Calculated properties

| Crystal | Space group | Functional | Result |
|---|---|---|---|
| CaLi$_5$SnZn$_5$ | Cm | PBEsol | mean distance from Ca to its 14 nearest neighbours 3.112 Å; mean distance from Li to its 14 nearest neighbours 2.988 Å |
| Al$_2$Ca$_2$MgTl$_4$ | C2/m | r2SCAN | mean distance from Ca to its 14 nearest neighbours 3.452 Å; mean distance from Mg to its 14 nearest neighbours 3.379 Å |